{"formula": "surface formed when 3.1 Br atoms per nm² are added to clean Ge(100) with p(2×2) dimer buckling", "case": "recoil ejection of Br from the surface, one trajectory with 3.893 eV imparted along the outward normal to the topmost atom, Br, held to the surface by 1 Br-Ge bond, 1.28 nm² surface cell at 0 K", "xc": "r2SCAN molecular dynamics", "displacement of Br along the outward surface normal after 17.31 fs [angstrom]": 0.51, "displacement of Br along the outward surface normal after 38.36 fs [angstrom]": 1.04, "displacement of Br along the outward surface normal after 64.44 fs [angstrom]": 1.57, "displacement of Br along the outward surface normal after 97.89 fs [angstrom]": 2.08, "displacement of Br along the outward surface normal after 133.89 fs [angstrom]": 2.52}
{"formula": "initially clean Cu(110) surface with Br at a coverage of 8.4 × 10¹⁴ cm⁻²", "case": "recoil ejection of Br from the surface, individual trajectory of bromine recoiling perpendicularly outward from 0.16 Å below the slab's highest atom, initial kinetic energy 3.157 eV, 5 Br–Cu bonds to the surface, 0 K, 0.72 nm² cell", "xc": "r2SCAN molecular dynamics", "remark": "may be off, as the trajectory didn't conserve energy well", "displacement of Br along the outward surface normal after 221.01 fs [angstrom]": 3.54}